Simulation summary

compound	space group	functional	remark	enthalpy of mixing ΔH_mix from the R3m end members AsP and SbAs [meV per atom]
SbAs₄P₃	R3m, No. 160	DFT (PBE)	doubtful: it includes the strain energy of another functional's geometry	54.18